formula, symmetry, functional, remark, result
tetragonal copper aluminum disulfide (110) deposited on cubic copper tantalum sulfide (110), -, r²SCAN+rVV10 with HSE06 band edges, -, valence band offset ΔEv (positive if lower in Cu3TaS4) -0.341 eV; conduction band offset ΔEc (positive if lower in Cu3TaS4) -0.0523 eV
fcc aluminum(100) contact to orthorhombic strontium zirconate (010), -, r²SCAN+rVV10 with HSE06 band edges, this method failed a lab check: a barrier's change between two metals on one substrate, n-type SBH 1.13 eV; p-type SBH 4.17 eV
cubic Ba3SnO(100) on rock-salt lithium fluoride (100), -, r²SCAN+rVV10, this method failed a lab check: work of separation, work of separation per unit area 0.319 J m-2
a-La0.5Y0.5O0.91N0.39/4H-SiC stack, -, DFT-r2SCAN, a learned potential made the glass, dielectric film density 5.47 g/cm³; optical permittivity of the dielectric 4.82
cubic magnesium aluminate (110) on cubic silicon(110), -, r²SCAN+rVV10, -, work of separation per unit area 1.62 J m-2; minimum distance across the interface d_min 1.73 angstrom; interface dipole potential step ΔV -1.63 eV
cubic potassium bromide (110) on orthorhombic scandium(III) telluride (001), -, r²SCAN+rVV10, -, work of separation per unit area 0.457 J m-2; minimum distance across the interface d_min 2.70 angstrom; interface dipole potential step ΔV -1.59 eV
orthorhombic intermetallic IrPtBe4, F222, DFT-r2SCAN, -, average volume per atom 10.2 Å³/atom
"Fm-3m NaCl(100) on Cc Ga2Se3(010), fit 2", -, r²SCAN+rVV10, -, work of separation per unit area 0.320 J m-2; minimum distance across the interface d_min 2.40 angstrom; interface dipole potential step ΔV -1.05 eV
"junction between cadmium selenide and Cd0.5625Mg0.4375Se, (001) orientation, at the in-plane lattice constant of Zn0.125Cd0.875Se", -, HSE06 with spin–orbit coupling, -, conduction band offset ΔEc (positive if lower in CdSe) 0.502 eV; valence band offset ΔEv (positive if lower in Cd0.5625Mg0.4375Se) 0.330 eV; calculated bandgap of CdSe 1.37 eV; calculated bandgap of Cd0.5625Mg0.4375Se 2.21 eV
cubic sodium bromide (110) deposited on tetragonal platinum(II) sulfide (101), -, r²SCAN+rVV10 with HSE06 band edges, -, valence band offset ΔEv (positive if lower in PtS) -2.42 eV; conduction band offset ΔEc (positive if lower in PtS) 1.35 eV
Ta3AlC2 MAX phase, -, DFT-r2SCAN, -, E_form -0.65 eV atom⁻¹
rock-salt lithium fluoride (100) on monoclinic SrBi2O4(100), -, r²SCAN+rVV10, -, work of separation per unit area 0.233 J m-2; minimum distance across the interface d_min 3.07 angstrom; interface dipole potential step ΔV -0.111 eV